Calculated properties

SrPdP (P-6m2), (11-20) surface, 6.1 Å film by r2SCAN -> surface formation energy 1.14 J m-2
AgGdMg (101̄0) surface (P6̄2m, hexagonal), 13.2 Å thick film by HSE06 (remark: not the ground state; doubtful: it includes the strain energy of another functional's geometry) -> surface formation energy 1.10 J m-2
GaSrN (100) surface (P4/nmm, tetragonal), 5.7 Å thick film by r2SCAN -> surface formation energy 1.06 J m-2
CuAg₄ (101) surface (P4/mmm, tetragonal), 8.4 Å thick film by r2SCAN+rVV10 -> surface formation energy 1.42 J m-2
NiPd₂Te₂ (010) surface (Ibam, orthorhombic), 22.5 Å thick film by HISS (remark: doubtful: it includes the strain energy of another functional's geometry) -> surface formation energy 0.19 J m-2
Al5P2Sb3 (Imm2), (100) surface, 8.3 Å film by PBEsol -> surface formation energy 0.68 J m-2
PdMn₂Sc₃Ge₃ (010) surface (Amm2, orthorhombic), 22.5 Å thick film by HSE06 (remark: not the ground state; doubtful: it includes the strain energy of another functional's geometry) -> surface formation energy 1.68 J m-2
SrRhGe3 (I4mm), (100) surface, 8.8 Å film by HSE06 (remark: doubtful: it includes the strain energy of another functional's geometry) -> surface formation energy 0.93 J m-2
Zr₂Y₃CaN₆ (100) surface (C2/m, monoclinic), 14.2 Å thick film by r2SCAN+rVV10+SOC (remark: doubtful: it includes the strain energy of another functional's geometry) -> surface formation energy 1.54 J m-2
Ga₂CuAsTe₂ (100) surface (I4̄m2, tetragonal), 8.3 Å thick film by PBEsol -> surface formation energy 0.51 J m-2
TaCo6Ge6 (P6/mmm), (10-11) surface, 3.7 Å film by PBEsol -> surface formation energy 1.72 J m-2
TlSmTe₂ (112̄0) surface (R3̄m, rhombohedral), 4.5 Å thick film by PBEsol -> surface formation energy 0.44 J m-2
ZnCr₄V₅ (110) surface (P4/mmm, tetragonal), 8.2 Å thick film by PBEsol -> surface formation energy 2.93 J m-2
ordered Mg₀.₅Cd₀.₅S₀.₅Se₀.₅ (010) surface (Pm, monoclinic), 18.7 Å thick film by LDA (remark: doubtful: it includes the strain energy of another functional's geometry) -> surface formation energy 0.55 J m-2
PtMo (110) surface (Pmma, orthorhombic), 5.8 Å thick film by HSEsol (remark: doubtful: it includes the strain energy of another functional's geometry) -> surface formation energy 3.34 J m-2
RuMo₂Nb₃ (010) surface (Cmmm, orthorhombic), 20.2 Å thick film by r2SCAN+SOC (remark: doubtful: it includes the strain energy of another functional's geometry) -> surface formation energy 2.67 J m-2